- amorphous SiO$_2$ surface at a coverage of 4.1 Si-CH$_3$ groups per nm², O atom (in C5H10O2; bonded to H and C) of reacted tBuCOOH (turned into C6H13O2 (with CH3 from the slab, on Si)), adsorbate coverage of 0.69 per nm²: r2SCAN ΔSCF on r2SCAN+rVV10 geometries (remark: not checked against measurements; one small patch, and a learned potential made the glass; other products may be lower) core-level O 1s binding-energy shift (relative to O bonded to H and C in gaseous tBuCOOH) -1.99 eV, initial-state part of the O 1s shift (relative to O bonded to H and C in gaseous tBuCOOH) -1.01 eV, final-state (screening) part of the O 1s shift (relative to O bonded to H and C in gaseous tBuCOOH) -0.98 eV
- a-InGaZnO$_4$ cooled at a rate of 270 × 10¹² K/s, O atom (bonded to 2 In and 2 Ga; to 2 In, 1 Ga and 1 Zn without the defect; 3.61 Å from the defect) at interstitial H (charge -1; as H on metal; nearest metals Zn at 1.7 Å, In at 1.8 Å, Zn at 2.9 Å, Ga at 3.2 Å and In at 3.4 Å): LAK on r2SCAN geometries (remark: such values missed their lab check; a learned potential made the glass; usually not the lowest form at this charge; includes a lasting rearrangement of the glass) C_Q(¹⁷O) 1.46 MHz